Computed values

## interstitial hydrogen just below the silicon-terminated (011) surface of PtSi, axes b < a < c, 1.3 H atoms/nm², most stable site up to 2.37 Å deep
RPBE on rescaled rev-vdW-DF2 geometries results
remark: the same calculation in rev-vdW-DF2 missed its lab check on pure metals; a host atom moved far off its site; reference state: run without spin, though it may be magnetic
energy with respect to surface-adsorbed H: 1.55 eV

## subsurface interstitial H under the stepped Ir(211) surface, the most weakly bound atom of an adsorbed layer of 9.6 H atoms/nm² (7 per cell), with the others left on the surface, most stable site up to 2.15 Å deep
rev-vdW-DF2 results
remark: this method missed its lab check on pure metals
energy with respect to surface-adsorbed H: 1.36 eV

## subsurface interstitial H under the Ni-terminated δ-Ni2Si(100) surface, axes b < a < c, 1.9 H atoms/nm², most stable site 2.15 to 4.3 Å deep
r²SCAN+rVV10 on rescaled rev-vdW-DF2 geometries results
remark: the same calculation in rev-vdW-DF2 missed its lab check on pure metals
energy with respect to surface-adsorbed H: 1.24 eV

## interstitially dissolved H in the subsurface region of CoSi(100) terminated by Co and Si, weakest-bound of 8 H_ads per cell (10.3 nm⁻²) taken to its lowest-energy site with depth between 2.15 and 4.3 Å, the rest remaining H_ads
rev-vdW-DF2 results
remark: this method missed its lab check on pure metals; metastable, as a structure with two adatoms bonded lies lower; reference state: metastable, as a structure with two adatoms bonded lies lower
energy with respect to surface-adsorbed H: 1.08 eV